We ran r²SCAN on a Zn atom (neighbours O at 1.95, 1.99, 2.00, 2.07 and 2.46 Å; nearest metal Ga at 2.94 Å; 2.47 Å from the defect) at interstitial H (charge +1; as a hydroxyl; nearest metals Zn at 2.5 Å, Ga at 2.5 Å, In at 2.6 Å, In at 2.8 Å and In at 2.9 Å) in amorphous phase of In-Ga-Zn-O with 3:1:2 cation stoichiometry (remark: such values missed their lab check; a learned potential made the glass) and found that its ⁶⁷Zn quadrupolar coupling constant C_Q is 27.4 MHz and its EFG asymmetry parameter η is 0.45.
When a Zn atom (bonded to 4 O; 2.78 Å from the defect) at an O vacancy holding two H (charge 0; as two H on metals; the missing O was bonded to 2 In, 1 Ga and 1 Zn; nearest metals Ga at 1.7 Å, Zn at 2.0 Å, In at 2.2 Å, In at 2.6 Å and Zn at 3.3 Å) in amorphous InGaZnO4 (cooled at 3 K/ps) is calculated with HSE06 on r2SCAN geometries (remark: such values missed their lab check; a learned potential made the glass), the ⁶⁷Zn quadrupolar coupling constant C_Q is -16.9 MHz.